Calculated properties

[r2SCAN meta-GGA] triclinic Au2ScRuO6 [P-1]: volume = 13.3 Å³ per atom
[r2SCAN meta-GGA] triclinic Mn2Fe5(110) surface [P-1]: work function Φ = 4.05 eV
[r2SCAN+U] NiZrO3 [Pnma]: largest atomic magnetic moment = 1.65 Bohr magnetons, magnetic polarization J = 0.00 T, energy of the lowest non-ferromagnetic order relative to the ferromagnetic state = -36.9 meV per magnetic atom
[r2SCAN+U+rVV10] orthorhombic BiCoGeO5 [P2_12_12_1]: net magnetization = 0.00 μB/atom
[r2SCAN meta-GGA] tetragonal SrCuIn5 [P4mm], spin-paired calculation: volume = 25.5 Å³ per atom
[r2SCAN+rVV10] Pb2Sb2Te3 [R-3m], (01-12) surface (remark: perhaps lowered by a distortion): specific surface energy = 0.30 J/m^2
[HSE06 hybrid DFT] monoclinic Ca2Mg3CdNiS7 [Pc]: theoretical E_gap = 2.00 eV
[r2SCAN+rVV10] LiY2O2N [R3m]: bulk modulus K = 114 GPa
[PBEsol+DMFT at 600 K with a fixed double counting] cubic Nb6Co9Sb8 [F-43m], double counting: fixed, bands: pbesol, kelvin: 600: share of the density of states projected onto magnetic ions at the poorer gap edge in dynamical mean-field theory (0 if there is no gap or a wide band sets it) = 0.00 %
[r2SCAN+U+rVV10] rhombohedral Fe3TaO7 [R-3m]: volume = 13.5 Å³ per atom
[r2SCAN meta-GGA] monoclinic ScHf2N [C2/m]: formation enthalpy = -1.09 eV/atom
[r2SCAN meta-GGA] monoclinic W3Ru3Cd [Cm]: net magnetization = 0.00 μB/atom
[G₀W₀@r2SCAN] Rb6As2TeSe3S4 [P21/m]: G0W0-corrected r2SCAN minimum direct band gap = 3.56 eV, r2SCAN-based G0W0 direct–fundamental gap difference = 0.03 eV
[r2SCAN+U+rVV10] FeRhO2(SO4) [C2]: theoretical E_gap = 0.44 eV
[r2SCAN meta-GGA] orthorhombic Zn3GaN3 [Pmn2_1]: volume = 11.5 Å³ per atom
[r2SCAN meta-GGA] trigonal InMoO [P-3]: volume = 16.6 Å³ per atom
[r2SCAN meta-GGA] tetragonal Co4RhGa8 [P4/mmm]: bulk modulus K = 130 GPa
[r2SCAN+rVV10] monoclinic CaSiAs2S6 [C2]: volume = 25.7 Å³ per atom
[r2SCAN+U] Fe3TiO6 [Pna21]: mass density = 4.68 g/cc
[r2SCAN+rVV10] orthorhombic Ni3GaAs3 [Pmn2_1]: volume = 14.5 Å³ per atom
[r2SCAN meta-GGA] orthorhombic BaMgSn2Se6 [Pccn], spin-paired calculation: formation enthalpy = -1.01 eV/atom
[PBEsol+DMFT at 600 K with a fixed double counting] monoclinic MnSi2P4 [Cm], double counting: fixed, bands: pbesol, kelvin: 600: share of the density of states projected onto magnetic ions at the poorer gap edge in dynamical mean-field theory (0 if there is no gap or a wide band sets it) = 0.00 %
[r2SCAN meta-GGA] PaBN [Cmcm], (010) surface: work function Φ = 2.17 eV
[r2SCAN+rVV10] orthorhombic Ba2SrPb2Sn4 [Cmmm]: net magnetization = 0.00 μB/atom